[CHGNet 0.3.0+D3(BJ) (machine-learned potential)] AlInP2 [P-4m2, #115], biaxial ε∥ = +0.5%, (001) plane: energy relative to the unstrained structure = 0.186 meV per atom, mean in-plane normal stress in the tension-positive convention = 0.229 GPa